DFT results

elpasolite ScNaCs2F6 / r2SCAN / F_vib including zero-point energy at 50 K: 38 meV/atom / F_vib including zero-point energy at 100 K: 34 meV/atom / F_vib including zero-point energy at 200 K: 17 meV/atom / F_vib including zero-point energy at 298 K: -11 meV/atom / F_vib including zero-point energy at 600 K: -137 meV/atom / F_vib including zero-point energy at 1000 K: -362 meV/atom